DFT results

rocksalt strontium sulfide; BLYP; high-frequency dielectric constant: 4.43 [measured: electronic permittivity = 4.4 (rock-salt)]